compound  symmetry  case  functional  remark  result
BaCu4As2  R-3m  (10-14) surface, ending in Cu over Cu and As  r²SCAN  -  work function 3.50 eV
HfZrO4  Pc, monoclinic  substitutional La impurity at the Zr site next to a substitutional C impurity at the O site (LaZr–CO), long-range-ordered alloy  HSE  -  E_b (positive means attraction) for C(O)^+2 + La(Zr)^-1 ⇌ (C(O)–La(Zr))^+1 0.94 eV; E_b (positive means attraction) for C(O)^+1 + La(Zr)^-1 ⇌ (C(O)–La(Zr))^0 0.81 eV; E_b (positive means attraction) for C(O)^0 + La(Zr)^-1 ⇌ (C(O)–La(Zr))^-1 0.59 eV; E_b (positive means attraction) for C(O)^-2 + La(Zr)^-1 ⇌ (C(O)–La(Zr))^-3 -0.87 eV
cation-ordered rock-salt Li3NbO4  -  substitutional Co impurity at the Li site (CoLi), under the most favorable growth conditions for the defect  r2SCAN with HSE06 band edges  further charges may be stable  defect formation energy ΔH_D,q (q = +4, E_F = E_V) -6.53 eV; defect formation energy ΔH_D,q (q = +3, E_F = E_V) -6.25 eV; defect formation energy ΔH_D,q (q = +2, E_F = E_V) -5.15 eV; defect formation energy ΔH_D,q (q = +1, E_F = E_V) -2.86 eV; defect formation energy ΔH_D,q (q = 0, E_F = E_V) 0.75 eV
ScPtIn(10-10) surface  P-62m, hexagonal  terminated by ScPtIn over In  r²SCAN  -  work function 4.06 eV
Ge3O4  P42/mbc  interstitial H  HSE  -  (+1/-1) charge transition level above the VBM 2.03 eV; (+1/-1) charge transition level below the CBM 1.15 eV
chalcopyrite CuBS2  -  interstitial S (S(i)), under the most favorable growth conditions for the defect  r2SCAN with HSE06 band edges  -  midgap formation energy 3.98 eV
Na4PbO4  P-1, triclinic  Pb-on-Na antisite (PbNa), 2i site at (0.24, 0.98, 0.57)  r2SCAN with HSE06 band edges  further charges may be stable  N_unpaired (q = +3) 0.00; N_unpaired (q = +2) 1; N_unpaired (q = +1) 0.00
C2H8Br3CuNO(011) surface  P-1, triclinic  terminated by Cu over OH, from the bulk band edges  HSE  -  ionization potential 7.23 eV